Calculated properties

| crystal | symmetry | method | shear modulus μ [GPa] | Young's modulus E [GPa] |
|---|---|---|---|---|
| SrZrGe2O7 | C2 | r2SCAN+rVV10 | 53 | 137 |
| MnFe7 | I4/mmm | r2SCAN | 71 | 185 |
| CaCrTi(PO4)3 | R3c | r2SCAN+U | 66 | 172 |
| Zn2Sn2AsP3 | C2 | r2SCAN+rVV10 | 41 | 105 |
| SrSbSe3 | P212121 | r2SCAN+rVV10 | 18 | 47 |
| defect chalcopyrite zinc gallium selenide | - | r2SCAN | 28 | 69 |
| Mn16TiSi15O48 | P1 | r2SCAN+U | 49 | 126 |
| Gd7LuNb8O32 | C2 | r2SCAN | 60 | 158 |